Sb4SSeTe4 (space group Pm) by PBE+D3(BJ) (remark: doubtful) => hole mass (harmonic mean over directions) 0.187 m_e
Sn2SSe (space group Pmc2_1, no. 26) by rev-vdW-DF2 => mean electron mass 0.20 electron masses
Fe2AlB2 (space group Cmmm), (100) surface, 7.2 Å film by PBEsol => density of states within about 0.2 eV of the Fermi level 0.690 states/eV per atom, spin polarisation near the Fermi level -22.81 %, largest spin moment on one atom 1.009 μB
δ′-Ti2N (space group I41/amd), (001) surface, 4.4 Å film by r2SCAN => work function 3.3 eV